| Crystal | Space group | Theory | Remark | Result |
|---|---|---|---|---|
| yttrium magnesium tin oxide Y2MgSnO6 | R3 | DFT (r2SCAN) | signs depend on the cell's orientation | ions' part of the Pockels coefficient (r13) 1.67 pm/V; ions' part of the Pockels coefficient (r22) 0.83 pm/V; ions' part of the Pockels coefficient (r11) -0.36 pm/V; ions' part of the Pockels coefficient (r33) -0.32 pm/V; ions' part of the Pockels coefficient (r51) -0.02 pm/V; ions' part of the Pockels coefficient (r41) -0.18 pm/V |
| ScSbO3 | R3m | DFT (r2SCAN) | signs depend on the cell's orientation | ions' part of the Pockels coefficient (r33) -4.67 pm/V; ions' part of the Pockels coefficient (r22) -2.39 pm/V; ions' part of the Pockels coefficient (r51) -1.16 pm/V; ions' part of the Pockels coefficient (r13) -1.17 pm/V |
| Ca2MgAs2 | Cmc21 | r²SCAN and r²SCAN+rVV10 | signs depend on the cell's orientation | ions' part of the Pockels coefficient (r23) 1.02 pm/V; ions' part of the Pockels coefficient (r42) 0.39 pm/V; ions' part of the Pockels coefficient (r13) 0.84 pm/V; ions' part of the Pockels coefficient (r51) -0.12 pm/V; ions' part of the Pockels coefficient (r33) -0.03 pm/V |
| KAg2SbS4 | I-42m | r²SCAN and r²SCAN+rVV10 | signs depend on the cell's orientation | ions' part of the Pockels coefficient (r41) 3.04 pm/V; ions' part of the Pockels coefficient (r63) 1.85 pm/V |
| barium lutetium oxide Ba3Lu4O9 | R3 | DFT (r2SCAN) | signs depend on the cell's orientation | ions' part of the Pockels coefficient (r11) 2.18 pm/V; ions' part of the Pockels coefficient (r33) 2.44 pm/V; ions' part of the Pockels coefficient (r13) 0.72 pm/V; ions' part of the Pockels coefficient (r51) 0.12 pm/V; ions' part of the Pockels coefficient (r41) 0.06 pm/V; ions' part of the Pockels coefficient (r22) 0.02 pm/V |
| half-Heusler HfIrSb | - | DFT (r2SCAN) | signs depend on the cell's orientation | ions' part of the Pockels coefficient (r41) -1.30 pm/V |
| silver copper tantalum selenide AgCu2TaSe4 | P-42m | r²SCAN and r²SCAN+rVV10 | signs depend on the cell's orientation | ions' part of the Pockels coefficient (r41) -0.23 pm/V; ions' part of the Pockels coefficient (r63) -0.21 pm/V |
| HfZrGe2O8 | I-4m2 | DFT (r2SCAN) | signs depend on the cell's orientation | ions' part of the Pockels coefficient (r51) 0.21 pm/V; ions' part of the Pockels coefficient (r13) -0.21 pm/V |